Q: What does BEEF-vdW give for ScBi₂S₄Br (C2/m, monoclinic)?
A: The bulk modulus B_0 is 27 GPa.

Task: estimate the vdW-DF-cx result for iridarsenite (iridium diarsenide) (P2₁/c, monoclinic).
Answer: theoretical band-gap energy 0.79 eV
Experiment gives it an optical gap of 1.0 eV (300 K, direct, approximate).

Q: What does rev-vdW-DF2 give for Rh2ZnGe (Fm-3m)?
A: The formation enthalpy is -0.48 eV/atom.

Task: estimate the r²SCAN result for Ba2AgAu4As3 (P-4m2) (on the lattice of Ba2AgAu4Sb3).
Answer: average distance from each atom to its closest neighbor 2.919 angstrom and average distance from the As site to its first coordination shell 2.795 angstrom

Task: estimate the HSE result for Ni₂GaSb (P-6m2, hexagonal).
Answer: volume 15.4 Å³/atom

Task: estimate the GGA-PBEsol result for Ni3AuSn2 (P-3m1).
Answer: lowest q = 0 optical phonon frequency ν_opt (minus sign if imaginary) 61.00 1/cm, ρ_ab (phonon-limited, 300 K) 12.02 μΩ cm, ρ_c (phonon-limited, 300 K) 19.00 μΩ cm, electron-phonon coupling parameter 0.328 and electron mean free path λ (300 K) 8.082 nm

Q: What does r²SCAN give for RbBe₂F₅ (C2, monoclinic)?
A: The lowest q = 0 optical phonon frequency ν_opt (minus sign if imaginary) is 56.77 1/cm, the direction-averaged optical dielectric constant is 1.841 and the n_avg (long-wavelength limit, mean over directions) is 1.357.
Experimentally, RbBe2F5 (phase not stated) has a refractive index of 1.332 (mean index).

Q: What does HSE give for TiRuPtAl (F-43m, cubic) (remark: doubtful: it includes the strain energy of another functional's geometry)?
A: The formation enthalpy is -1.05 eV/atom.

Q: What does HSE give for PdTl₂F₆ (Fm-3m, cubic)?
A: The theoretical band-gap energy is 3.70 eV.

Task: estimate the r²SCAN result for HfMnAuRh (F-43m, cubic) (with the lattice vectors of HfMnRuRh) (remark: without LO-TO splitting).
Answer: highest Γ-point phonon frequency 217 1/cm

Q: What does BLYP give for Nb₅Mo (P4/mmm, tetragonal)?
A: The volume is 18.4 Å³/atom.

Task: estimate the GGA-PBEsol result for K₂CuGaF₆ (C2/m, monoclinic).
Answer: lowest q = 0 optical phonon frequency ν_opt (minus sign if imaginary) -37.26 1/cm, direction-averaged optical dielectric constant 2.085 and n_avg (long-wavelength limit, mean over directions) 1.444

Task: estimate the GGA-PBEsol result for Hg3Se2Te (C222).
Answer: bulk modulus B_0 48 GPa

Q: What does r²SCAN give for RhNiAl₂ (Cmmm, orthorhombic)?
A: The lowest q = 0 optical phonon frequency ν_opt (minus sign if imaginary) is 130.9 1/cm.

Q: What does PBEsol+D3 give for BaCaAuAs (F-43m)?
A: The effective mass of electrons is 0.11 m₀.

Task: estimate the r²SCAN result for D022 VNi₃.
Answer: average DOS within approximately ±0.2 eV of the Fermi level 0.616 states/eV per atom and ⟨v_F⟩ 2.907 10⁵ m/s